Simulation summary

The point defect v(Si) in diamond cubic elemental silicon [Fd-3m, cubic] (charge -1, spin 1/2, about C2v symmetry, nucleus: Si with 4 Si at 2.36 to 2.37 Å, 6.12 Å from the atom with the most spin, mean of 2 alike) was studied in hybrid DFT (HSE06) (remark: not the lowest state that a search found; the ground state is unsure; the isotropic part lacks core polarization), where its smallest-magnitude principal value of the ²⁹Si hyperfine tensor equals -7.77 MHz, its ²⁹Si principal hyperfine coupling constant (intermediate in magnitude) equals -8.05 MHz and its ²⁹Si HF tensor principal value Aii (largest in magnitude) equals -13.3 MHz.